Computed values

r2SCAN-D4//PBE0-D3(BJ) run on the gas-phase reaction CH3CH(CH3)NCH2 → CH3CHNCH2 + CH3 (remark: not checked against measurements) finished: reaction enthalpy at 298 K = 267.8 kJ/mol
r2SCAN+rVV10 run on one Bi atom on a free-standing 1H-WS2 sheet with a WS3 vacancy complex cut from the top side, three S neighbours of the missing W being absent, transition-state structure for through-plane migration across the sheet finished: E_def(sheet) = 2.55 eV
transition-state theory on ωB97M-V//r2SCAN+rVV10 run on amorphous SiO2 surface bearing 4.1 OH groups per nm², reaction O-H* + AlMe3 → O-AlMe2* + CH4 (AlMe3 = trimethylaluminium) at a full inhibitor layer of acetic acid (bound by AcOH + OH* → C2H3O2* + H2O; 3.4 per nm²), surface cell area 1.45 nm², p = 10 Pa (remark: not checked against measurements; one patch of a glass that a learned potential made; the slab has a lower form; with estimated vibrations) finished: Arrhenius activation energy of the reaction from the adsorbed state at 250 °C = 1.18 eV, log10 k_fwd (k_fwd in s⁻¹, adsorbed reactant) at 250 °C = 1.8, base-10 logarithm of the reverse rate coefficient in s⁻¹ at 250 °C = -14.2, Arrhenius activation energy for desorption of the gaseous product at 250 °C = 0.08 eV, log10 k in s⁻¹ for the product desorption step at 250 °C = 12.1, log10 of the fraction of impinging molecules that react at 250 °C = -5.5
RPBE on rescaled r2SCAN geometries run on rhodium silicide [No. 62], B interstitial defect (B_i), a further low-energy site, B surrounded by 3 Rh and 4 Si, offset 1.66 Å from the closest undisplaced Rh position (remark: not checked against measurements) finished: energy relative to the most stable r2SCAN site (B with 4 Si and 5 Rh neighbors) excluding zero-point energy = 0.15 eV
HSE run on monoclinic hafnia [No. 14], N-H pair (N_O–H_i), charge -1, spin 1/2, on the O site with 3 Hf at a mean 2.08 Å, about C1 symmetry, nucleus: H with 1 N at 1.03 Å and 2 Hf at 2.39 to 2.48 Å, part of the defect, 2.39 Å from the atom with the most spin (remark: this charge is never the stable one) finished: eigenvalue of A(¹H) closest to zero = 4.34 MHz, ¹H principal hyperfine coupling constant (intermediate in magnitude) = 5.03 MHz, strongest principal component of the ¹H hyperfine interaction = 10.3 MHz
r²SCAN run on zincblende Si0.5Ge0.5, P-F pair (P_Ge–F_i), ordered alloy, lowest-energy configuration for each charge state (remark: not checked against measurements) finished: relaxation volume of the defect with charge 0 = 2.8 Å³, dE_f/dε for biaxial strain in the (001) plane, tension positive, q = 0 = -19 meV/%, strain derivative of the defect formation energy for uniaxial stress along [110] (tensile strain positive), charge state 0, minimum over defect orientations = -10 meV/%, highest slope of formation energy vs. tensile strain among defect orientations, uniaxial stress along [110], charge 0 = -9 meV/%
optB88-vdW run on benzotriazole adsorbed on bare C54-TiSi2(001), coverage 0.64 per nm², intact (remark: not checked against measurements; the thin slab distorts; the surface is metastable, as it has a lower form) finished: binding energy to the surface (negative if bound) = -2.28 eV
scalar-relativistic Hartree-Fock run on an isolated pair of neutral As and Cs atoms, lowest electronic state found, relative to the separate atoms (remark: not checked against measurements) finished: interaction energy at a separation of 0.3 Å = 10607.3 eV, interaction energy at a separation of 0.35 Å = 7217.1 eV, interaction energy at a separation of 0.4 Å = 5020.5 eV, interaction energy at a separation of 0.45 Å = 3538.8 eV, interaction energy at a separation of 0.5 Å = 2581.5 eV, interaction energy at a separation of 0.6 Å = 1477.3 eV
B2GP-PLYP-D3(BJ)//ωB97X-D3(BJ) run on gaseous BF(OH2), name: aquafluoroboron (remark: not checked against measurements; the neutral has a lower form) finished: vertical ionisation energy (VIE) = 10.40 eV, adiabatic ionization potential = 7.87 eV, adiabatic electron affinity (anion is a weakly bound complex of fragments) = 2.47 eV
a mean-field microkinetic model on r2SCAN+rVV10//rev-vdW-DF2 (worse than guessing on published processes) run on thermal ALD of RuSi on Ru/Si-terminated CsCl-type RuSi(110) from Ru(C6H6)(chd), then SiH4, then H2, doses: 10 Pa for 2 s then 100 Pa for 10 s then 100 Pa for 10 s, with 5 s purges, chd: 1,3-cyclohexadiene (remark: this model missed its lab check; growth from the precursor alone may be false; the model has no sink for the precursor's carbon, so any that stays limits growth; no growth of RuSi, with solid SiC favoured; that may be false, as this functional puts deposition too far uphill; not yet steady) finished: net number of Ru atoms deposited per unit area per cycle at 300 °C = 0.00 atoms/nm², net number of Si atoms deposited per unit area per cycle at 300 °C = 0.00 atoms/nm²
ωB97X-D3(BJ) run on the reactant complex of the gas-phase abstraction CuCl + SiH3 → Cu + SiH3Cl, doublet finished: S − ΣS(free reactants) at 298 K, 1 bar = -118.8 J/(mol K), additional inter-reactant Cu–Si bond distance = 2.31 Å, Cu-Si MBO (additional reactant–reactant bond) = 0.79, sum of Hirshfeld charges on the atoms of the first reactant = 0.01 e, fragment spin population of reactant 1 = 0.59
r²SCAN run on underdense amorphous InGaZnO4 of density 4.75 g/cm³, Ga atom (bonded to 4 O; 3.33 Å from the defect) at an O vacancy (charge 0; the missing O was bonded to 1 In, 1 Ga and 1 Zn; nearest metals Ga at 1.5 Å, In at 1.9 Å, Zn at 2.2 Å, Ga at 3.3 Å and Ga at 3.4 Å) (remark: such values missed their lab check; a learned potential made the glass) finished: ⁷¹Ga quadrupolar coupling constant C_Q = 15.0 MHz, ηQ = 0.62
PBEsol on r2SCAN geometries run on Ti2AlC [No. 194] finished: enthalpy of formation (against diamond) = -0.77 eV atom⁻¹
LAK + Boltzmann transport with a constant relaxation time run on RbCu4Se3 [No. 123], r2SCAN-relaxed structure (remark: the same calculation in r2SCAN missed its lab check on Hall coefficients for a constant mean free path; so anisotropic that a polycrystal's value can lie far from the mean) finished: ordinary Hall coefficient R0 at 295 K in a weak field parallel to a (negative for electron-like carriers) = 11.6 ×10⁻¹⁰ m³/C, ordinary part of the weak-field Hall coefficient at 295 K for H//c (RH < 0 if electron-like) = 3.70 ×10⁻¹⁰ m³/C, 295 K ordinary Hall coeff. (low field, avg. over directions, − for electrons, + for holes) = 8.99 ×10⁻¹⁰ m³/C
r²SCAN run on polar orthorhombic (Pca21) HfO2 with Al on 6.25% of the cation sites and compensating vacancies on 1.56% of the O sites, (001) film at -3% biaxial strain, one quasi-random Hf30Al2O63 cell, single domain, axis 1 the long one and 3 along the polarization as counted from fluorite (remark: not checked against measurements) finished: stiffness tensor element c11 = 438 GPa, stiffness tensor element c22 = 424 GPa, stiffness tensor element c33 = 455 GPa, stiffness tensor element c23 = 168 GPa, stiffness tensor element c13 = 129 GPa, stiffness tensor element c12 = 212 GPa
r2SCAN with a full core hole run on a-In–Ga–Zn–O with cation ratio In:Ga:Zn = 2:1:1, O atom (neighbours Zn at 1.92 Å (which has 4 O), In at 2.12 Å (5 O), In at 2.14 Å (6 O), In at 2.56 Å (6 O)), undefected host, quenched structure no. 2, broadening width 1 eV, energies corrected to reproduce the experimental peak in ZnO (remark: not checked against measurements; a learned potential made the glass) finished: maximum cross-section σ_max of the 1st of 3 O K-edge absorption peaks = 0.86 Mb, σ_abs at O K-edge peak 2 of 3 = 0.79 Mb, O K-edge absorption cross section at the 3rd of 3 peaks = 0.70 Mb